Relaxed structures from a DFT study of a Si vacancy near the interface of SiO2 on Si0.75Ge0.25(110) strained to Si

They can include metastable forms and reference structures, such as a clean host or a free molecule. Learned potentials proposed many of the starting structures, and made any amorphous part.

A periodic cell (Ge48H12O146Si255, charge -1, net moment 1 μB), relaxed in HSE06:
461
Lattice="10.8886 11.5491 0 -10.8886 11.5491 0 -0.1192 0.8476 31.2664" pbc="T T T"
Si 1.51 4.088 0.562
Si -2.922 6.079 0.647
Si 1.513 15.639 0.557
Si -2.921 17.629 0.643
Si 2.862 6.03 0.691
Si 1.468 7.896 0.672
Si -8.157 9.876 0.736
Si 2.732 9.873 0.744
Si -9.389 11.865 0.652
Si 1.504 11.863 0.654
Si -2.946 13.709 0.664
Si 7.935 13.709 0.66
Si 2.865 17.584 0.687
Si 1.467 19.446 0.668
Si 6.704 8.031 0.849
Si -2.823 9.936 0.818
Si 8.06 9.936 0.81
Si -7.988 13.746 0.801
Si 2.903 13.748 0.797
Si -4.18 8.032 0.856
Si -4.259 11.769 0.871
Si 6.621 11.768 0.863
Si -4.196 15.681 0.857
Si 6.689 15.683 0.86
Si -0.001 0.291 2.523
Si -1.394 2.191 2.478
Si 0.016 4.11 2.466
Si -1.394 6.015 2.48
Si 0.009 11.839 2.532
Si -1.383 13.74 2.48
Si 0.023 15.662 2.466
Si -1.393 17.561 2.473
Ge 0.019 7.94 2.589
Si -1.347 9.915 2.629
Ge 0.013 19.491 2.583
Si -1.356 21.464 2.624
Si 4.031 6.033 2.72
Si -6.897 9.895 2.719
Si 3.991 9.893 2.73
Si 4.029 17.586 2.723
Ge -5.492 7.985 2.812
Ge 5.395 7.982 2.805
Si -5.539 11.786 2.801
Si 5.348 11.785 2.799
Si -6.835 13.719 2.807
Si 4.055 13.72 2.806
Ge -5.477 15.662 2.83
Ge 5.409 15.666 2.834
Si 1.284 4.144 4.496
Si -2.682 6.031 4.51
Si -2.719 13.724 4.483
Si 8.157 13.726 4.48
Si 1.292 15.695 4.498
Si -2.682 17.574 4.501
Si 2.674 6.025 4.609
Si 1.308 7.924 4.629
Ge -2.696 9.89 4.615
Ge 8.185 9.888 4.612
Si -9.654 11.802 4.556
Si -4.098 11.823 4.63
Si 1.245 11.8 4.566
Si 6.784 11.822 4.633
Si 2.671 17.583 4.614
Si 1.3 19.478 4.623
Si -4.058 7.931 4.688
Si 6.829 7.925 4.677
Ge -8.241 9.887 4.658
Ge 2.654 9.884 4.676
Ge -8.276 13.731 4.658
Ge 2.619 13.733 4.663
Si -4.022 15.659 4.677
Si 6.863 15.667 4.681
Si -0.041 0.219 6.519
Ge -1.427 2.144 6.491
Ge -0.024 4.125 6.499
Si 4.093 6.011 6.502
Si -1.384 6.071 6.478
Si -0.022 11.767 6.536
Ge -1.409 13.689 6.495
Ge -0.011 15.676 6.504
Si -1.383 17.612 6.465
Si 4.086 17.576 6.515
Si 5.442 7.941 6.573
Si -5.446 7.954 6.587
Si -0.015 7.959 6.567
Si -6.799 9.879 6.581
Si -1.365 9.867 6.593
Si 4.097 9.871 6.602
Si -5.419 11.784 6.574
Si 5.466 11.784 6.582
Ge -6.811 13.728 6.604
Ge 4.086 13.738 6.611
Si -5.405 15.66 6.571
Si 5.477 15.68 6.574
Si -0.027 19.508 6.559
Si -1.379 21.416 6.593
Ge -2.747 6.046 8.444
Ge -2.756 17.577 8.416
Si 1.333 4.077 8.478
Ge 2.718 6.014 8.458
Si -4.127 7.988 8.539
Si 1.356 7.972 8.488
Si 6.756 7.968 8.518
Si -8.152 9.848 8.51
Si -2.72 9.874 8.515
Si 8.14 9.865 8.507
Ge -9.56 11.78 8.488
Si -4.081 11.785 8.501
Ge 1.371 11.779 8.497
Si 6.792 11.789 8.515
Si -8.195 13.734 8.539
Si -2.727 13.694 8.496
Si 8.125 13.714 8.482
Si -4.092 15.607 8.505
Si 1.341 15.631 8.493
Si 6.784 15.634 8.508
Ge 2.717 17.581 8.482
Si 1.331 19.525 8.486
Si 2.765 9.841 8.552
Si 2.711 13.746 8.553
Si -1.395 2.164 10.4
Si 0.004 4.059 10.416
Ge -1.31 6.049 10.415
Si 4.075 6.057 10.401
Si -1.339 9.87 10.429
Ge -5.48 11.785 10.447
Si -1.339 13.67 10.419
Si -0.008 15.606 10.418
Ge -1.357 17.581 10.403
Si 4.079 17.616 10.438
Si -0.001 19.544 10.434
Si -0.073 23.316 10.449
Si 5.46 7.926 10.473
Si -5.453 7.965 10.488
Si 0.071 8.005 10.462
Si -6.855 9.835 10.475
Si 4.074 9.8 10.525
Si 0.056 11.748 10.504
Ge 5.41 11.781 10.48
Si -6.876 13.722 10.461
Si 4.017 13.723 10.489
Ge -5.468 15.644 10.454
Ge 5.419 15.651 10.469
Si -1.435 21.395 10.456
Si 1.353 4.09 12.343
Si -9.56 11.774 12.346
Si -2.737 13.706 12.307
Si 8.139 13.712 12.324
Ge -2.736 6.035 12.391
Ge 2.75 6.029 12.373
Si -4.13 7.973 12.438
Si 1.393 7.99 12.431
Ge 8.031 9.759 12.419
Si -8.193 9.874 12.414
Ge -2.705 9.877 12.391
Si 1.487 11.682 12.443
Si -4.099 11.807 12.397
Si 6.788 11.795 12.436
Si -8.222 13.7 12.378
Si 2.686 13.702 12.423
Si -4.089 15.6 12.398
Si 1.311 15.624 12.363
Si 6.796 15.62 12.414
Ge -2.82 17.615 12.354
Ge 2.667 17.594 12.355
Si 1.288 19.548 12.409
Si 6.488 7.861 12.581
Si 2.94 9.752 12.606
Ge -1.339 2.23 14.236
Ge 4.422 6.304 14.168
Ge -1.35 13.75 14.236
Si 0.049 4.164 14.286
Si -1.323 6.073 14.302
Si -5.473 11.818 14.304
Si -6.831 13.713 14.266
Si 4.066 13.679 14.322
Si -5.499 15.636 14.268
Si 5.429 15.594 14.321
Si -0.034 15.728 14.287
Si -1.44 17.635 14.29
Ge 4.106 17.598 14.324
Si -0.07 19.526 14.345
Ge -0.013 23.305 14.323
Si -5.461 8.025 14.387
Si 0.023 7.982 14.353
Si -6.857 9.909 14.374
Si -1.375 9.852 14.378
Ge 0.05 11.768 14.355
Si 5.457 11.787 14.378
Si -1.463 21.4 14.364
Si 4.418 9.674 14.681
Si 1.56 4.176 16.096
Si 2.902 6.104 16.119
Si 1.442 15.669 16.12
Ge -3.067 17.8 16.063
Ge -2.799 6.092 16.177
Si 6.293 8.296 16.179
Si -2.807 9.931 16.246
Si 7.998 9.933 16.238
Si -4.134 11.851 16.23
Si -8.11 13.727 16.216
Ge -2.705 13.789 16.235
Si -4.187 15.687 16.196
Si 6.759 15.676 16.236
Ge 1.384 7.971 16.347
Si 1.393 11.846 16.332
Si -9.538 11.856 16.292
Si 6.795 11.914 16.282
Si 2.772 13.742 16.264
Ge 8.237 13.806 16.255
Si 2.72 17.597 16.252
Ge 1.281 19.529 16.343
Si -4.199 8.043 16.384
Si -8.19 9.928 16.352
Si 2.773 9.933 16.411
Si -1.528 17.574 17.913
Si 0.25 4.246 18.003
Si -1.338 5.968 18.015
Si 0.097 15.824 17.972
Si -1.163 2.375 18.124
Si -1.461 9.995 18.143
Si -1.235 13.908 18.133
Si -1.523 21.536 18.135
Si 4.054 6.026 18.159
Si -0.191 7.998 18.207
Si -5.44 11.811 18.185
Si -0.025 11.845 18.234
Si 5.454 11.832 18.221
Si -6.777 13.746 18.166
Si 4.123 13.769 18.204
Si -5.451 15.677 18.184
Si 5.473 15.68 18.201
Si 4.033 17.538 18.186
Si -0.28 19.536 18.213
Si -0.048 23.377 18.198
Si -5.621 7.96 18.357
Si 5.229 8.022 18.368
Si -6.904 9.995 18.358
Si 3.968 10.031 18.444
O -2.23 5.532 19.337
H -7.701 13.733 19.338
O -2.35 17.067 19.254
O -2.171 2.796 19.36
H 3.207 13.792 19.384
O -2.242 14.32 19.374
O 0.911 16.022 19.412
O 1.037 4.367 19.463
O 3.101 5.98 19.501
O -2.341 10.131 19.539
O -4.455 11.73 19.506
O -4.514 15.628 19.55
O 6.445 15.673 19.539
O 3.102 17.486 19.54
O 8.53 10.162 19.551
O -10.064 11.601 19.577
O 0.817 11.638 19.635
O 6.428 11.78 19.551
O -7.785 10.306 19.731
O -4.816 7.692 19.793
O 6.111 7.743 19.764
O 3.115 10.386 19.819
Si -2.871 4.154 19.896
Si -2.937 15.694 19.88
Si 1.917 5.364 20.39
Si -3.453 10.875 20.433
Si 1.861 16.908 20.382
Si 0.281 7.945 20.489
Si -9.15 10.674 20.537
Si 7.428 10.904 20.459
Si 0.248 19.488 20.493
Si 1.726 10.703 20.595
O 1.037 20.83 20.939
O 1.04 6.588 20.974
O 1.051 9.288 20.971
O 1.036 18.152 20.992
H -1.039 7.953 21.145
H -1.059 19.509 21.174
Si -4.78 8.215 21.314
Si 6.121 8.232 21.299
O -4.219 9.728 21.28
O 6.66 9.755 21.3
O -2.617 15.752 21.438
O -2.603 4.147 21.464
O -2.808 11.91 21.493
O 8.089 11.926 21.522
O 2.497 4.546 21.646
O 2.416 16.022 21.61
O -8.977 11.478 21.921
O 4.643 8.249 21.982
O -6.255 8.265 21.996
O 1.869 11.486 21.989
O -3.914 7.241 22.297
O -3.894 18.805 22.276
O -7.852 13.668 22.549
O -5.961 15.515 22.543
O 4.897 15.541 22.522
O 3.063 13.655 22.586
Si -7.558 15.247 22.706
Si 3.302 15.248 22.693
Si -2.19 4.621 22.924
Si -2.187 16.184 22.907
O -1.721 6.177 23.006
Si -3.19 12.393 22.984
Si 7.672 12.411 23.003
O -4.273 13.581 22.986
O 6.578 13.588 22.978
O -1.713 17.737 23.012
Si -8.853 12.542 23.126
Si 2.047 12.551 23.179
O -0.969 15.28 23.432
O -0.966 3.737 23.469
Si -2.798 7.291 23.488
Si 6.038 14.992 23.549
Si -2.793 18.855 23.48
O 0.659 1.695 23.615
Si -6.44 8.374 23.599
Si 4.45 8.365 23.585
Si -4.82 14.976 23.567
O -2.474 8.881 23.661
O 0.693 13.284 23.672
O -2.476 20.446 23.659
O -3.574 4.415 23.764
O -3.879 11.178 23.761
O 6.985 11.19 23.772
O -1.861 12.826 23.766
O 8.983 12.853 23.808
O -3.554 15.962 23.769
O -7.67 9.327 23.974
O 3.22 9.321 23.957
Si -0.711 2.308 24.183
O 2.927 4.058 24.243
O 4.099 6.899 24.195
O 5.823 8.934 24.241
Si -0.71 13.866 24.176
O 2.898 15.639 24.224
O 4.095 18.455 24.2
O -5.064 8.939 24.253
Si -3.659 9.734 24.402
Si 7.219 9.742 24.399
O -8.239 11.808 24.439
O 2.662 11.801 24.48
H 0.418 9.182 24.753
H 0.404 20.75 24.821
O 0.803 10.052 24.851
O 0.797 21.62 24.854
Si -8.497 10.298 24.969
Si 2.397 10.279 24.968
O -5.555 14.829 25.012
O 5.299 14.848 24.992
O -3.061 18.427 25.043
O -3.053 6.864 25.052
Si -6.999 15.358 25.529
Si 3.857 15.374 25.512
Si 3.606 6.714 25.73
Si 3.587 18.273 25.73
O -0.766 2.552 25.791
O -0.803 14.115 25.78
O 1.985 18.53 25.845
O 2.005 6.973 25.856
O -3.286 9.963 25.955
O 7.59 9.963 25.954
O -0.594 7.15 26.139
O -0.609 18.714 26.143
O -1.834 4.89 26.342
O 4.004 5.245 26.272
Si -2.079 6.485 26.291
O -1.849 16.453 26.342
O 3.975 16.802 26.271
Si -2.094 18.048 26.287
O 2.898 10.029 26.494
O -7.99 10.063 26.496
H -4.239 12.278 26.49
H 6.635 12.278 26.492
O -7.628 14.252 26.507
O 3.228 14.264 26.487
O 4.378 7.845 26.573
O -6.537 7.855 26.577
Si 0.812 7.051 26.94
Si 0.8 18.608 26.938
Si -1.42 3.456 26.963
Si -4.109 10.911 26.994
Si 6.771 10.912 26.995
Si -1.438 15.017 26.96
O -5.552 10.262 27.208
O 5.331 10.26 27.221
Si -6.807 9.285 27.283
Si 4.087 9.268 27.284
O -2.752 7.047 27.645
O -2.77 18.605 27.64
O -2.752 14.365 27.655
O 8.147 14.361 27.654
O -9.488 12.871 27.819
O 1.393 12.873 27.819
O 0.901 5.789 27.915
O 1.009 8.328 27.892
Si -8.217 13.853 27.944
Si 2.66 13.86 27.932
O 0.889 17.348 27.915
O 1.01 19.886 27.887
O -0.391 3.616 28.203
O -0.401 15.174 28.194
O -3.378 10.912 28.431
O 7.511 10.916 28.429
O -0.995 12.047 28.584
O 9.896 12.048 28.579
O 2.195 3.652 28.705
O -1.189 9.451 28.738
O 2.185 15.208 28.697
O -1.189 21.003 28.734
Si 0.814 4.48 28.829
O -7.023 8.888 28.842
O 3.857 8.869 28.839
O -7.112 13.071 28.832
O 3.775 13.085 28.813
Si 0.804 16.035 28.824
O -3.486 4.967 28.947
Si -3.457 6.563 29.008
Si -10.321 12.137 28.987
Si 0.567 12.135 28.989
Si -3.416 14.921 29.025
Si 7.475 14.92 29.019
O -3.477 16.516 28.951
Si -3.462 18.113 29.007
O -4.967 7.147 29.09
Si 0.374 9.2 29.074
O 1.136 10.626 29.143
Si -1.94 10.835 29.109
Si 8.949 10.839 29.105
O -4.94 14.422 29.118
O 5.952 14.418 29.111
O -4.975 18.681 29.094
Si 0.373 20.752 29.073
O 1.135 22.178 29.147
Si -6.122 7.993 29.854
Si 4.761 7.981 29.855
Si -6.077 13.635 29.935
Si 4.808 13.638 29.924
O -2.576 6.997 30.308
O -2.565 14.474 30.339
O 8.324 14.479 30.338
O -2.577 18.552 30.303
O 0.572 4.857 30.381
O -10.198 12.882 30.419
O 0.692 12.877 30.422
O 0.569 16.408 30.379
O 0.502 8.526 30.533
O 0.502 20.073 30.529
O 3.775 6.981 30.661
O -2.047 10.919 30.71
O 8.842 10.922 30.706
O 3.779 18.54 30.658
O -5.367 12.474 30.802
O 5.51 12.475 30.795
O -5.372 8.995 30.871
O 5.513 8.989 30.864
H -7.327 10.748 30.867
H 3.568 10.742 30.88
O -6.903 14.602 30.93
O 3.983 14.605 30.92
H -5.292 16.562 31.009
H 5.591 16.57 31.013

A periodic cell (Ge48H12O146Si255, charge -2), relaxed in HSE06:
461
Lattice="10.8886 11.5491 0 -10.8886 11.5491 0 -0.1192 0.8476 31.2664" pbc="T T T"
Si 1.503 4.096 0.56
Si -2.932 6.085 0.644
Si 1.492 11.873 0.649
Si 1.504 15.647 0.561
Si 2.856 6.04 0.685
Si 1.46 7.904 0.665
Si -8.172 9.883 0.744
Si 2.723 9.883 0.731
Si -9.4 11.873 0.658
Si -2.961 13.718 0.663
Si 7.929 13.719 0.662
Si -2.932 17.632 0.657
Si 2.852 17.594 0.692
Si 1.452 19.454 0.68
Si -2.833 9.945 0.813
Si 8.056 9.942 0.824
Si -7.994 13.754 0.799
Si 2.896 13.755 0.799
Si -4.19 8.041 0.854
Si 6.699 8.037 0.867
Si -4.273 11.776 0.87
Si 6.62 11.776 0.874
Si -4.213 15.689 0.862
Si 6.676 15.691 0.858
Si -0.012 0.304 2.531
Si -1.403 2.207 2.48
Si 0.008 4.125 2.465
Si -1.406 6.027 2.475
Si -0.008 11.856 2.522
Si -1.402 13.756 2.48
Si 0.007 15.676 2.47
Si -1.41 17.575 2.492
Ge 0.006 7.955 2.58
Si -1.361 9.929 2.624
Ge -0.002 19.504 2.596
Si -1.368 21.478 2.641
Si 4.017 6.05 2.719
Si -6.911 9.907 2.726
Si 3.981 9.907 2.714
Si 4.014 17.6 2.727
Ge -5.505 7.997 2.809
Ge 5.385 7.997 2.822
Si -5.553 11.799 2.801
Si 5.336 11.801 2.801
Si -6.85 13.731 2.809
Si 4.039 13.734 2.81
Ge -5.495 15.677 2.835
Ge 5.395 15.679 2.832
Si 1.273 4.163 4.497
Si -2.697 6.047 4.506
Si -2.742 13.746 4.481
Si 8.145 13.745 4.48
Si 1.269 15.716 4.506
Si -2.703 17.595 4.523
Si 2.659 6.048 4.607
Si 1.291 7.945 4.619
Ge -2.714 9.907 4.611
Ge 8.168 9.908 4.629
Si -9.67 11.817 4.566
Si -4.116 11.84 4.632
Si 1.225 11.822 4.554
Si 6.768 11.845 4.635
Si 2.655 17.6 4.619
Si 1.282 19.494 4.636
Si -4.075 7.947 4.687
Si 6.81 7.946 4.706
Ge -8.258 9.903 4.665
Ge 2.636 9.906 4.651
Ge -8.292 13.747 4.663
Ge 2.598 13.755 4.664
Si -4.045 15.679 4.684
Si 6.847 15.684 4.68
Si -0.057 0.236 6.533
Ge -1.439 2.165 6.49
Ge -0.035 4.145 6.499
Si 4.073 6.041 6.503
Si -1.399 6.091 6.471
Si -0.051 11.798 6.517
Ge -1.438 13.72 6.493
Ge -0.038 15.707 6.514
Si -1.415 17.641 6.496
Si 4.064 17.597 6.523
Si -5.465 7.972 6.588
Si -0.034 7.981 6.555
Si 5.422 7.971 6.609
Si -6.821 9.896 6.591
Si -1.383 9.89 6.587
Si 4.078 9.902 6.57
Si -5.44 11.802 6.578
Si 5.445 11.817 6.58
Ge -6.832 13.747 6.615
Ge 4.056 13.768 6.616
Si -5.433 15.687 6.577
Si 5.458 15.702 6.573
Si -0.047 19.529 6.573
Si -1.4 21.435 6.614
Ge -2.762 6.066 8.437
Si 1.326 4.101 8.476
Ge 2.703 6.041 8.458
Si -4.142 8.008 8.536
Si 1.338 8 8.47
Si -8.175 9.865 8.524
Si -2.739 9.897 8.509
Si 2.727 9.887 8.49
Si 8.117 9.89 8.531
Ge -9.586 11.795 8.511
Si -4.099 11.81 8.501
Ge 1.336 11.823 8.471
Si 6.778 11.819 8.508
Si -2.769 13.736 8.485
Si 8.117 13.739 8.481
Si -4.126 15.646 8.511
Si 1.294 15.678 8.517
Si 6.771 15.656 8.502
Ge -2.788 17.617 8.459
Ge 2.693 17.61 8.493
Si 1.298 19.548 8.51
Si 6.718 8.005 8.581
Si -8.214 13.751 8.555
Si 2.674 13.79 8.557
Si -1.388 2.195 10.393
Si 0.01 4.087 10.417
Ge -1.319 6.069 10.402
Si 4.05 6.083 10.408
Si 0.056 8.025 10.445
Si -1.354 9.896 10.416
Si 4.012 9.863 10.447
Si -1.387 13.725 10.401
Si -0.073 15.672 10.446
Si 4.067 17.64 10.442
Si -5.462 7.987 10.488
Si 5.384 7.984 10.534
Si -6.865 9.855 10.483
Ge -5.491 11.808 10.453
Si -0.01 11.812 10.455
Ge 5.396 11.814 10.463
Si 10.785 11.775 10.477
Si -6.885 13.746 10.474
Si 4.002 13.754 10.477
Ge -5.483 15.675 10.474
Ge 5.409 15.678 10.464
Ge -1.458 17.647 10.501
Si -0.042 19.57 10.461
Si -1.491 21.408 10.505
Si 1.361 4.122 12.349
Si -2.742 13.74 12.316
Si 8.153 13.754 12.311
Ge -2.733 6.059 12.384
Ge 2.769 6.061 12.402
Si -4.129 7.996 12.434
Si 1.391 8.022 12.396
Si -8.201 9.89 12.423
Ge -2.705 9.901 12.389
Si -9.569 11.791 12.362
Si -4.099 11.834 12.398
Si 1.398 11.768 12.366
Si 6.796 11.857 12.408
Si -8.225 13.719 12.395
Si 2.666 13.742 12.402
Si -4.096 15.634 12.421
Si 6.798 15.649 12.402
Si 1.294 15.655 12.36
Ge 2.655 17.62 12.358
Si 1.272 19.57 12.42
Ge 7.947 9.77 12.477
Si 2.819 9.888 12.465
Ge -2.977 17.747 12.478
Si 6.164 8.018 12.788
Ge -1.338 2.23 14.238
Ge 4.509 6.286 14.185
Si 4.449 9.693 14.249
Ge -1.344 13.754 14.246
Si 0.054 4.162 14.288
Si -1.31 6.078 14.292
Si 0.04 7.984 14.329
Si -5.464 11.816 14.309
Ge 0.061 11.779 14.344
Si 5.436 11.827 14.308
Si -6.827 13.704 14.286
Si 4.068 13.715 14.291
Si -5.474 15.605 14.304
Si 5.431 15.617 14.306
Si -0.036 15.738 14.289
Si -1.45 17.635 14.32
Ge 4.107 17.614 14.322
Ge -0.027 23.294 14.336
Si -5.457 8.034 14.384
Si -6.854 9.914 14.378
Si -1.357 9.857 14.367
Si -0.082 19.528 14.355
Si -1.488 21.393 14.392
Si 1.597 4.183 16.076
Si 2.965 6.103 16.104
Si 1.456 15.653 16.117
Ge -2.783 6.069 16.17
Si -2.785 9.908 16.24
Si 2.938 9.87 16.219
Si -4.11 11.825 16.228
Si 6.778 11.829 16.237
Si -8.107 13.713 16.23
Si 2.794 13.729 16.239
Ge 8.217 13.744 16.246
Si -4.136 15.645 16.219
Si 6.772 15.647 16.219
Ge -2.934 17.709 16.196
Ge 1.448 7.978 16.292
Si 6.409 8.067 16.251
Si 7.985 9.837 16.27
Si -9.54 11.847 16.302
Si 1.487 11.778 16.275
Ge -2.677 13.754 16.256
Si 2.725 17.587 16.251
Ge 1.287 19.52 16.345
Si -4.181 8.024 16.373
Si -8.187 9.921 16.355
Si 0.272 4.232 17.976
Si -1.302 5.965 17.995
Si 0.178 15.777 18.017
Si -1.419 17.498 18.001
Si -1.152 2.356 18.102
Si -1.419 9.982 18.124
Si -1.172 13.87 18.131
Si -1.512 21.522 18.134
Si 4.114 6.01 18.156
Si -0.133 7.993 18.168
Si -5.421 11.787 18.177
Si 0.048 11.807 18.183
Si 5.471 11.787 18.192
Si -6.755 13.724 18.171
Si 4.15 13.736 18.181
Si -5.412 15.642 18.189
Si 5.491 15.659 18.184
Si 4.055 17.522 18.176
Si -0.256 19.525 18.225
Si -0.038 23.355 18.216
Si -5.603 7.943 18.343
Si 4.049 9.94 18.342
Si 5.372 7.949 18.376
Si -6.889 9.978 18.352
O -2.19 5.54 19.328
H -7.672 13.699 19.349
O -2.135 2.805 19.352
O 1.049 4.341 19.447
H 3.232 13.761 19.358
O -2.166 14.267 19.395
O 1.027 15.927 19.445
O -2.253 17.016 19.35
O 3.118 5.953 19.47
O -2.287 10.141 19.53
O -4.433 11.702 19.498
O 6.44 11.737 19.532
O -4.45 15.578 19.54
O 6.476 15.676 19.516
O 3.148 17.489 19.549
O 8.553 10.131 19.565
O -10.04 11.591 19.592
O 0.86 11.608 19.606
O -7.76 10.292 19.734
O 3.115 10.282 19.685
O -4.797 7.676 19.782
O 6.119 7.652 19.847
Si -2.841 4.162 19.878
Si -2.881 15.633 19.905
Si 1.938 5.341 20.362
Si -3.418 10.861 20.42
Si 1.918 16.891 20.392
Si 0.319 7.929 20.456
Si -9.123 10.661 20.543
Si 1.785 10.657 20.533
Si 7.436 10.869 20.452
Si 0.285 19.479 20.493
O 1.065 6.566 20.95
O 1.084 9.268 20.964
O 1.057 18.124 20.975
O 1.079 20.814 20.964
H -1.009 7.936 21.101
H -1.015 19.495 21.19
Si -4.751 8.198 21.301
Si 6.123 8.206 21.344
O -4.172 9.704 21.267
O 6.679 9.724 21.314
O -2.596 4.157 21.453
O -2.801 11.904 21.493
O 8.084 11.906 21.514
O -2.622 15.658 21.481
O 2.522 4.528 21.625
O 2.476 16.053 21.65
O -8.945 11.471 21.927
O 1.975 11.456 21.925
O -6.223 8.252 21.992
O 4.643 8.263 22.021
O -3.887 7.223 22.288
O -3.919 18.778 22.345
O 4.934 15.519 22.549
O -7.824 13.664 22.561
O 3.073 13.652 22.577
O -5.94 15.516 22.555
Si -7.539 15.247 22.7
Si 3.338 15.237 22.712
Si -2.164 4.607 22.913
Si -2.174 16.141 22.928
O -1.695 6.163 23.014
Si -3.191 12.378 22.982
Si 7.695 12.384 23.001
O -4.293 13.549 23.004
O 6.599 13.561 23.007
O -1.718 17.701 23.019
Si -8.824 12.534 23.13
Si 2.069 12.518 23.132
O -0.938 3.718 23.446
Si -2.779 7.274 23.482
O -0.933 15.264 23.452
Si -2.788 18.82 23.51
O 0.69 1.686 23.63
Si -6.416 8.356 23.593
Si 4.459 8.36 23.62
O 0.689 13.22 23.62
Si -4.813 14.955 23.583
Si 6.074 14.97 23.572
O -2.449 8.863 23.664
O -2.462 20.41 23.691
O -3.533 4.388 23.774
O -3.866 11.152 23.755
O 7.023 11.164 23.785
O -1.871 12.823 23.774
O 9.018 12.83 23.787
O -3.529 15.914 23.808
O -7.642 9.316 23.965
O 3.215 9.296 23.998
Si -0.69 2.295 24.174
O 2.933 4.068 24.234
O 4.114 6.888 24.221
Si -0.689 13.834 24.169
O 2.931 15.611 24.246
O 4.106 18.441 24.201
O -5.04 8.911 24.253
O 5.826 8.936 24.285
Si -3.64 9.713 24.4
Si 7.239 9.72 24.422
O -8.212 11.796 24.442
O 2.67 11.787 24.454
H 0.417 9.191 24.738
H 0.435 20.728 24.735
O 0.818 21.599 24.829
O 0.8 10.057 24.868
O -3.056 6.85 25.045
Si -8.478 10.283 24.955
Si 2.396 10.281 24.98
O -5.562 14.82 25.025
O 5.339 14.841 25.021
O -3.053 18.391 25.071
Si -7.007 15.355 25.527
Si 3.891 15.362 25.532
Si 3.597 6.705 25.745
Si 3.604 18.264 25.733
O -0.772 2.549 25.782
O -0.775 14.083 25.78
O 1.994 6.959 25.856
O 2.004 18.525 25.858
O -3.274 9.949 25.955
O 7.612 9.951 25.977
O -0.605 7.151 26.141
O -0.594 18.7 26.145
O -1.834 4.886 26.345
O 3.991 5.235 26.288
Si -2.086 6.48 26.289
O 3.997 16.796 26.282
Si -2.073 18.024 26.305
O -1.815 16.431 26.353
O -7.989 10.044 26.488
O 2.896 10.052 26.511
H -4.228 12.27 26.464
H 6.648 12.267 26.496
O -7.652 14.249 26.497
O 3.264 14.253 26.509
O -6.517 7.849 26.575
O 4.35 7.841 26.599
Si 0.801 7.05 26.94
Si 0.812 18.599 26.944
Si -1.424 3.449 26.958
Si -4.103 10.907 26.979
Si 6.779 10.902 27.003
Si -1.415 14.989 26.959
O -5.549 10.264 27.192
O 5.336 10.251 27.213
Si -6.799 9.28 27.275
Si 4.08 9.275 27.294
O -2.765 7.044 27.64
O -2.74 14.359 27.656
O 8.143 14.358 27.653
O -2.742 18.589 27.659
O -9.498 12.869 27.822
O 1.4 12.869 27.814
O 0.882 5.793 27.922
O 1.004 8.331 27.886
Si -8.229 13.853 27.939
Si 2.671 13.851 27.943
O 0.898 17.332 27.912
O 1.007 19.874 27.901
O -0.395 3.609 28.199
O -0.382 15.147 28.197
O -3.38 10.92 28.422
O 7.502 10.911 28.446
O -0.996 12.049 28.575
O 9.886 12.045 28.587
O 2.187 3.655 28.7
O -1.195 9.455 28.733
O 2.197 15.2 28.706
O -1.195 21 28.741
Si 0.804 4.479 28.828
O -7.022 8.891 28.834
O -7.119 13.076 28.825
O 3.772 13.068 28.834
Si 0.813 16.023 28.827
O -3.498 4.964 28.94
O 3.862 8.89 28.854
O -3.498 16.514 28.948
Si -3.468 6.561 29.005
Si -10.329 12.135 28.992
Si 0.566 12.138 28.983
Si -3.418 14.919 29.019
Si 7.469 14.918 29.017
Si -3.459 18.11 29.018
O -4.978 7.143 29.093
Si 0.367 9.202 29.069
O 1.13 10.628 29.14
Si -1.944 10.841 29.103
Si 8.943 10.835 29.117
O -4.941 14.413 29.109
O 5.947 14.412 29.111
O -4.965 18.703 29.098
Si 0.366 20.748 29.079
O 1.128 22.175 29.147
Si -6.129 7.997 29.854
Si 4.763 7.992 29.863
Si -6.085 13.638 29.929
Si 4.807 13.636 29.935
O -2.585 6.996 30.303
O -2.571 14.482 30.34
O 8.317 14.484 30.338
O -2.578 18.54 30.319
O 0.563 4.854 30.38
O -10.206 12.882 30.421
O 0.687 12.885 30.412
O 0.568 16.406 30.377
O 0.494 8.527 30.526
O 0.49 20.078 30.539
O 3.773 6.985 30.657
O -2.058 10.928 30.703
O 8.839 10.919 30.719
O 3.765 18.554 30.661
O -5.38 12.476 30.8
O 5.514 12.475 30.804
O -5.377 9.002 30.865
O 5.504 8.995 30.885
H -7.343 10.75 30.873
H 3.547 10.757 30.858
O -6.911 14.607 30.923
O 3.983 14.606 30.927
H -5.304 16.577 31.01
H 5.584 16.576 31.007
